Computed values

Calculations on monoclinic Cu2Ta2Nb2O11 (space group C2/c, no. 15) with r²SCAN+U yield a bulk modulus B0 of 183 GPa.

With DD-r²SCANH with spin-orbit coupling, we obtain for Ba8Hf7TiO24 (space group Pm-3m) a calculated band-gap energy of 5.18 eV.